Calculated properties

formula, functional, remark, normal stiffness [GPa/nm]
bilayer YCI, r2SCAN+rVV10, this method failed a lab check: normal stiffness, 40.8